Simulation summary

- Al2AsPO8 in No. 16, -2.4% biaxial strain in the (100) plane: optB88-vdW mean electron effective mass 0.76 m_e